We ran r2SCAN meta-GGA on the Ru-F complex (substitutional Ru and off-center substitutional F on two Al sites) in cubic aluminium (Fm-3m) (108-site supercell, pair separation 4.46 Å, lattice-site separation 4.88 Å, 1 common host neighbor, F coordinated by 3 Al) (remark: this method missed its lab check on indium's pairs in Cu and Ag; may include binding to the vacancy beside F; may not be converged with the k-mesh) and found that its binding energy (positive for attraction) is 0.000 eV.
We ran rev-vdW-DF2 on r²SCAN+rVV10 geometries on a single Zn adatom on free-standing monolayer h-BN with a six-atom ring vacancy (remark: the same calculation in r2SCAN+rVV10 missed its lab check) and found that its adsorption energy at the most stable site, relative to the isolated atom (positive = bound) is 2.08 eV and its energy of the lowest-energy site referenced to the adatom on the pristine sheet is -1.96 eV.